ordered MnSb0.25As0.75 (P-6m2, no. 187); r²SCAN; incompressibility: 63 GPa
C6H9KO8 (P21, no. 4); r2SCAN+rVV10; incompressibility: 32 GPa